HSE12 gives a two-dimensional (2D) nanosheet of diindium pentatelluride(II) (space group C2/c) (2 layers) a calculated direct band gap of 1.818 eV.
HSE06 hybrid DFT predicts that the (100) face of Ga2BN3 (space group Imm2) (5.9 Å film) has a calculated direct band gap of 3.491 eV.
HSE06 hybrid DFT predicts that the (001) surface of TlI3 (space group Pnma) (9.6 Å film) has a calculated direct band gap of 2.760 eV.
DFT (PBEsol) predicts that a (110)-oriented film of zirconia (ZrO2) (about 7 Å thick) has a calculated direct band gap of 3.751 eV.
optB88-vdW gives the (010) face of HfBaSe3 (space group Cmcm) (10.7 Å film) a calculated direct band gap of 0.672 eV.
WC gives dimagnesium carbide (Mg2C) (space group Fm-3m) a calculated direct band gap of 1.521 eV.
MS-B86bl predicts that a two-dimensional (2D) nanosheet of MoTaSe3Te (space group Cm) (1 layer) has a calculated direct band gap of 0.193 eV.
vdW-DF2 gives ZnCd2Te3 (space group Cc) a calculated direct band gap of 0.535 eV.
HSE12s+SOC gives the (11-20) face of Zn4S3Te (space group R3m) (7.8 Å film) a calculated direct band gap of 2.752 eV.
GW (G0W0@PBEsol) gives α-PbO2-type magnesium fluoride a calculated direct band gap of 11.39 eV. Experiment gives MgF2 (P42/mnm) a band gap of 12.0 eV.
HSE06 hybrid DFT gives the (110) surface of CsHO (space group Pnma) (9.2 Å film) a calculated direct band gap of 4.104 eV.
r²SCAN+rVV10 gives the (010) face of scandium aluminate (ScAlO3) (space group P21/m) (9.7 Å film) a calculated direct band gap of 4.287 eV.
HSE06 hybrid DFT gives the (110) face of Cu3TlS2 (space group C2/m) (10.9 Å film) a calculated direct band gap of 1.533 eV.
r²SCAN+D3(BJ) predicts that the (100) face of MgK2GeS4 (space group C2) (7.1 Å film) has a calculated direct band gap of 3.329 eV.
HISS+SOC predicts that the (110) face of OsRuTe4 (space group P2/m) (9.6 Å film) has a calculated direct band gap of 1.248 eV.
rVV10 predicts that the (100) face of ZnMg3O4 (space group P4/nmm) (4.5 Å film) has a calculated direct band gap of 0.248 eV.
HSE06 hybrid DFT gives the (110) face of HgBeS2 (space group I-42d) (7.7 Å film) a calculated direct band gap of 3.150 eV.
DFT-LDA predicts that the (010) face of Pb5S2SeTe2 (space group C2/m) (6.5 Å film) (remark: doubtful: the gap is so narrow that the bands may be crossed or inverted) has a calculated direct band gap of 0.325 eV.
HSE06 hybrid DFT gives the (311) surface of BaB6 (space group Pm-3m) (5.1 Å film) a calculated direct band gap of 0.454 eV.
DFT-LDA predicts that the (010) surface of CdHgZnSe3 (space group Cm) (8.4 Å film) has a calculated direct band gap of 1.251 eV.
HSE06 hybrid DFT predicts that the (001) face of SnAgYTe3 (space group P21/m) (9.4 Å film) has a calculated direct band gap of 1.986 eV.
HSE06 hybrid DFT predicts that the (010) face of Zn3CdS3Te (space group Cm) (7.9 Å film) has a calculated direct band gap of 2.914 eV.
HSE06 hybrid DFT predicts that the (11-20) face of Ga4InAs3Sb2 (space group R3m) (6.3 Å film) has a calculated direct band gap of 0.934 eV.
HSEsol gives the (10-10) surface of Rb2Sb2Al2O7 (space group P-3m1) (14.8 Å film) a calculated direct band gap of 0.751 eV.